DFT results

amorphous InGaZnO4 (cooled at 270 K/ps), O atom (bonded to 1 In, 1 Ga and 1 Zn; 3.65 Å from the defect) at an O vacancy holding two H (charge 0; as two H on metals; the missing O was bonded to 2 In, 1 Ga and 1 Zn; nearest metals Ga at 1.8 Å, In at 2.2 Å, In at 2.3 Å, Zn at 2.3 Å and In at 3.6 Å) / HSE06 on r2SCAN geometries (remark: such values missed their lab check; a learned potential made the glass) / electric quadrupole coupling constant C_Q of the O-17 nucleus 4.09 MHz